First-principles data

r2SCAN shifted to the HSE06 gap + SOC run on Cs3IBr2 [P-3m1] finished: long-wavelength index of refraction = 1.65, electronic dielectric constant = 2.74, index of refraction at 589 nm = 1.68, long-wavelength birefringence = 0.003, 589 nm birefringence = 0.003, Abbe's number = 31
r2SCAN run on AgScSe2 [P-3m1] finished: average net Bader charge per Ag atom = 0.42 e, average net Bader charge per Sc atom = 1.78 e, average net Bader charge per Se atom = -1.10 e
r2SCAN+U shifted to the HSE06 gap run on Ca4Mg3FeSi8O24 [P1] finished: long-wavelength index of refraction = 1.70, electronic dielectric constant = 2.87, index of refraction at 589 nm = 1.71, long-wavelength birefringence = 0.031, 589 nm birefringence = 0.032, Abbe's number = 64
r2SCAN run on Tl2Cr2O7 (thallium dichromate) [P-1] finished: me* = 4.10 m_0
r2SCAN run on Sr3MoN4 [Pmn21] finished: energy above the convex hull = 59 meV/atom, E_coh = 4.84 eV atom⁻¹, density = 4.47 g/cm³
r2SCAN run on Ba2AuIn12 [P4/nbm] finished: occupation n_5p per Ba atom = 5.9, centroid of the occupied Ba 5p PDOS (EF = 0) = -14.01 eV, occupation n_5d per Au atom = 9.5, centroid of the occupied Au 5d PDOS (EF = 0) = -5.21 eV, occupation n_5s per In atom = 1.2, centroid of the occupied In 5s PDOS (EF = 0) = -5.43 eV
r2SCAN+rVV10 run on RbLaTiSe4 [P21/m] finished: magnitude of the La quadrupole coupling constant = 44.9 MHz, highest nuclear quadrupole resonance frequency of lanthanum = 9.28 MHz, main component Vzz of the EFG tensor at Ti = -2.84 ×10²¹ V/m², electric field gradient asymmetry η at the titanium nucleus = 0.48, magnitude of the Ti quadrupole coupling constant = 17.0 MHz, highest nuclear quadrupole resonance frequency of titanium = 3.55 MHz
r2SCAN run on Ti2IrGa [Cmmm] finished: ρλ along the worst axis = 20.3 ×10⁻¹⁶ Ω m²
r2SCAN run on MnTa4S8 [P63/mmc] finished: occupation n_3d per Mn atom = 5.3, centroid of the occupied Mn 3d PDOS (EF = 0) = -3.32 eV, occupation n_5d per Ta atom = 3.9, occupation n_3p per S atom = 4.5, centroid of the occupied S 3p PDOS (EF = 0) = -3.88 eV
r2SCAN run on GdCuOSe [P4/nmm] finished: main component Vzz of the EFG tensor at Gd = 13.6 ×10²¹ V/m², electric field gradient asymmetry η at the gadolinium nucleus = 0.00, magnitude of the Gd quadrupole coupling constant = 417 MHz, highest nuclear quadrupole resonance frequency of gadolinium = 209 MHz, main component Vzz of the EFG tensor at Cu = -0.44 ×10²¹ V/m², electric field gradient asymmetry η at the copper nucleus = 0.00
r2SCAN run on Y2IrPd [Fm-3m] finished: interband imaginary permittivity ε″ at 3 eV = 7.2, interband imaginary permittivity ε″ at 5 eV = 13
r2SCAN run on RbIn4 [I4/mmm] finished: λ_dip (reflectance) = 410 nm, reflectance at the dip minimum = 52 %
r2SCAN+rVV10 run on ZrGeTeSe3 [Cmc21] finished: rate of change of the band gap with pressure = -81.9 meV/GPa, calculated ∂Eg/∂(ln V) = 2.04 eV, calculated aV (lowest direct gap) = 2.47 eV, bulk modulus −V(∂P/∂V) = 24.9 GPa
r2SCAN+U run on AgNiF4 [P21/c] finished: minimum Ni–F interatomic distance = 1.96 angstrom, minimum Ag–F interatomic distance = 2.04 angstrom
r2SCAN run on Dy2Rh3Si5 [C2/c] finished: second-order elastic constant C46 = -8.3 GPa
r2SCAN run on SrPt2Sb2 [P4/nmm] finished: density = 10.2 g/cm³
r2SCAN run on Tl4AgF12 [I4/mmm] finished: mean atomic volume = 18.1 Å3/atom
r2SCAN run on La2GaSn [Amm2] finished: minimum Ga–Sn interatomic distance = 2.80 angstrom, minimum La–Ga interatomic distance = 3.29 angstrom
HSE06 run on fibrous red phosphorus (P) finished: calculated VBM–CBM gap = 2.34 eV [measured: P (black phosphorus): band gap 0.3 eV (layered)]
r2SCAN+U shifted to the HSE06 gap run on CdMn2TiO6 [R3] finished: calculated absorption edge offset above Eg = 0.22 eV, threshold energy for direct absorption of 10 per micrometer = 2.09 eV, optical absorption coefficient for vertical transitions at a wavelength of 589 nm = 13 per μm, ideal solar cell efficiency for a 0.5 μm thick absorber with direct absorption only = 18.5 %
r2SCAN+rVV10 shifted to the HSE06 gap run on RbCd4AsP2 [R-3m] finished: calculated absorption edge offset above Eg = 0.04 eV, threshold energy for direct absorption of 10 per micrometer = 2.03 eV, optical absorption coefficient for vertical transitions at a wavelength of 589 nm = 22 per μm, ideal solar cell efficiency for a 0.5 μm thick absorber with direct absorption only = 15.4 %
r2SCAN+U+rVV10 run on C5H11MnNO6 [Cc] finished: Pugh's ductility index (B/G) = 2.89, vl = 4.65 km/s, sound velocity vT (shear mode) = 2.26 km/s, mean sound velocity vm = 2.54 km/s, ΘD = 361 K, minimum phonon thermal conductivity = 1.2 W/(m·K)
r2SCAN run on La2MgFeC [P4/mmm] finished: minimum Fe–C interatomic distance = 1.90 angstrom, minimum La–C interatomic distance = 2.73 angstrom, minimum La–Mg interatomic distance = 3.33 angstrom
r2SCAN run on Ga2GeV12S24 [Imm2] finished: average net Bader charge per Ga atom = 1.31 e, average net Bader charge per Ge atom = 1.36 e, average net Bader charge per V atom = 1.49 e, average net Bader charge per S atom = -0.91 e